Simulation summary

[PBEsol] Mo3Au2 (space group I4/mmm): cell volume per atom = 16.0 Å³/atom
[r²SCAN] SrFe₂Se₆ (space group P3̄1m): density of states within about 0.2 eV of the Fermi energy = 0.421 states/eV per atom, spin polarization P close to the Fermi level = -11.34 %, largest local spin magnetic moment μ_spin = 3.038 Bohr magnetons
[PBEsol] Cr₃Se₄ (space group P1̄): lattice constant a = 3.481 Å, b-axis lattice constant = 6.257 Å, cell length c = 6.652 Å, density = 6.303 g/cc, mean NN distance = 2.466 Å, shortest bond length from Cr to its first coordination sphere = 2.437 Å; vs expt.: Cr3Se4 (monoclinic, NiAs-related, C2/m): density 5.818 g/cm³ (X-ray density, X-ray diffraction)
[SevenNet-0 (machine-learned potential)] Zr3S (space group P6322) (remark: doubtful: it relaxed to a cell whose proportions differ from the given one's by over 8%): C11 = 34.33 GPa, C12 = 169.9 GPa, C13 = 94.62 GPa, C33 = 176.7 GPa, C44 = 30.67 GPa